Simulation summary

SrSiN2 [P21/c]
functional: r2SCAN
electron DOS mass mde: 0.46 m0
NC (300 K): 7.9e+18 cm^-3
CB1–CB2 separation: 0.49 eV
effective mass of a hole (m*h): 1.2 m0
valence-band density-of-states effective mass: 1.7 m0
effective density of states in the valence band at 300 K: 5.5e+19 cm^-3

Na3Mo(PO4)2 [P-3m1]
functional: r2SCAN+U
electron DOS mass mde: 6.0 m0
NC (300 K): 3.7e+20 cm^-3
separation between the lowest conduction band and the next one of the same spin: 0.10 eV
effective mass of a hole (m*h): 2.9 m0
valence-band density-of-states effective mass: 7.8 m0
effective density of states in the valence band at 300 K: 5.5e+20 cm^-3

HgGeSe [P3m1]
functional: r2SCAN+rVV10
electron DOS mass mde: 0.69 m0
NC (300 K): 1.4e+19 cm^-3
CB1–CB2 separation: 1.55 eV
effective mass of a hole (m*h): 0.29 m0
valence-band density-of-states effective mass: 1.3 m0
effective density of states in the valence band at 300 K: 3.8e+19 cm^-3

RbPu(AsO4)2 [P-1]
functional: r2SCAN
electron DOS mass mde: 19 m0
NC (300 K): 2.1e+21 cm^-3
separation between the lowest conduction band and the next one of the same spin: 0.32 eV
effective mass of a hole (m*h): 17 m0
valence-band density-of-states effective mass: 11 m0
effective density of states in the valence band at 300 K: 9.7e+20 cm^-3

C12H30N2O7 [R3]
functional: r2SCAN+rVV10
electron DOS mass mde: 11 m0
NC (300 K): 8.9e+20 cm^-3
CB1–CB2 separation: 0.10 eV
effective mass of a hole (m*h): 12 m0
valence-band density-of-states effective mass: 11 m0
effective density of states in the valence band at 300 K: 9.8e+20 cm^-3

SrSnS3 [Cmcm]
functional: r2SCAN
electron DOS mass mde: 0.19 m0
NC (300 K): 2.1e+18 cm^-3
CB1–CB2 separation: 1.75 eV
effective mass of a hole (m*h): 1.1 m0
valence-band density-of-states effective mass: 1.4 m0
effective density of states in the valence band at 300 K: 4.1e+19 cm^-3

NaYMgWO6 [P21]
functional: r2SCAN
electron DOS mass mde: 3.5 m0
NC (300 K): 1.6e+20 cm^-3
CB1–CB2 separation: 0.04 eV
effective mass of a hole (m*h): 8.7 m0
valence-band density-of-states effective mass: 12 m0
effective density of states in the valence band at 300 K: 1.1e+21 cm^-3

AgCuIn2Te4 [I-4]
functional: r2SCAN+rVV10
electron DOS mass mde: 0.058 m0
NC (300 K): 3.5e+17 cm^-3
CB1–CB2 separation: 1.24 eV
effective mass of a hole (m*h): 0.53 m0
valence-band density-of-states effective mass: 1.5 m0
effective density of states in the valence band at 300 K: 4.7e+19 cm^-3

PbMgCoF6 [P-31c]
functional: r2SCAN+U
electron DOS mass mde: 26 m0
NC (300 K): 3.3e+21 cm^-3
separation between the lowest conduction band and the next one of the same spin: 0.00 eV
exchange splitting between the conduction band minima of the two spin channels: 0.57 eV
effective mass of a hole (m*h): 4.6 m0
valence-band density-of-states effective mass: 3.9 m0

layered perovskite Li2SrTa2O7 [Cmcm]
functional: r2SCAN
electron DOS mass mde: 1.3 m0
NC (300 K): 3.8e+19 cm^-3
CB1–CB2 separation: 0.08 eV
effective mass of a hole (m*h): 3.5 m0
valence-band density-of-states effective mass: 4.0 m0
effective density of states in the valence band at 300 K: 2e+20 cm^-3

BaPr2ZnS5 [I4/mcm]
functional: r2SCAN
electron DOS mass mde: 0.53 m0
NC (300 K): 9.7e+18 cm^-3
CB1–CB2 separation: 0.85 eV
effective mass of a hole (m*h): 0.84 m0
valence-band density-of-states effective mass: 0.83 m0
effective density of states in the valence band at 300 K: 1.9e+19 cm^-3

MnInF4 [P-1]
functional: r2SCAN+U
electron DOS mass mde: 1.4 m0
NC (300 K): 4.2e+19 cm^-3
separation between the lowest conduction band and the next one of the same spin: 0.03 eV
effective mass of a hole (m*h): 9.1 m0
valence-band density-of-states effective mass: 12 m0
effective density of states in the valence band at 300 K: 1e+21 cm^-3

ZnCoPuO6 [P-31c]
functional: r2SCAN+U
electron DOS mass mde: 4.6 m0
NC (300 K): 2.4e+20 cm^-3
separation between the lowest conduction band and the next one of the same spin: 0.00 eV
exchange splitting between the conduction band minima of the two spin channels: 0.24 eV
effective mass of a hole (m*h): 4.2 m0
valence-band density-of-states effective mass: 12 m0

La3ONSe2 [C2/m]
functional: r2SCAN
electron DOS mass mde: 1.1 m0
NC (300 K): 2.9e+19 cm^-3
CB1–CB2 separation: 0.29 eV
effective mass of a hole (m*h): 2.2 m0
valence-band density-of-states effective mass: 3.3 m0
effective density of states in the valence band at 300 K: 1.5e+20 cm^-3

Cs3RbHg2Cl8 [P-3m1]
functional: r2SCAN+rVV10
electron DOS mass mde: 0.62 m0
NC (300 K): 1.2e+19 cm^-3
CB1–CB2 separation: 0.52 eV
effective mass of a hole (m*h): 4.3 m0
valence-band density-of-states effective mass: 6.6 m0
effective density of states in the valence band at 300 K: 4.3e+20 cm^-3

KInGe2O6 [C2/c]
functional: r2SCAN
electron DOS mass mde: 0.34 m0
NC (300 K): 5.1e+18 cm^-3
CB1–CB2 separation: 2.68 eV
effective mass of a hole (m*h): 7.3 m0
valence-band density-of-states effective mass: 14 m0
effective density of states in the valence band at 300 K: 1.3e+21 cm^-3